Calculated properties

| compound | case | functional | Mn-Sb bond length (4 nearest Sb atoms) [angstrom] | harmonic manganese–antimony stretch constant for the 4 closest antimony atoms [eV/Å²] |
|---|---|---|---|---|
| cubic aluminum antimonide | manganese incorporated on the aluminum sublattice, charge -1, 5 unpaired electrons | DFT-r2SCAN | 2.71 | 4.5 |